Computed values

Compound & Symmetry & Case & Method & Remark & Result \\
\hline
Fddd TiSi2(001) on Pm-3m BaSnO3(110), fit 2 & - & - & r2SCAN+rVV10 with HSE06 band edges & this method failed a lab check: a barrier's change between two metals on one substrate & Schottky barrier to the conduction band -0.350 eV; Schottky barrier to the valence band 2.93 eV \\
Amm2 BaTiO3(010) on Fm-3m Mg2Ge(111) & - & - & r2SCAN+rVV10 & - & separation work 0.993 J/m^2; minimum interfacial distance 1.93 Å; dipole-induced potential shift at the interface 0.351 eV \\
vertical MoSSe/Mo$_{0.5}$W$_{0.5}$Se$_2$ heterostructure of monolayers & - & - & r2SCAN+rVV10 with HSE06 band edges & - & CBM of MoSSe relative to Mo$_{0.5}$W$_{0.5}$Se$_2$ 0.0177 eV \\
Ti2WB2 & Cmmm & partner: Cu(111) & DFT (r2SCAN) & - & r²SCAN adhesion energy per unit area on copper (111) 3.30 J/m^2 \\